DFT-HSE06 run on Hf5CN4 [C2/m], (100) surface, 4.6 Å film (remark: doubtful) finished: density of states within about 0.2 eV of the Fermi level = 0.197 states/eV per atom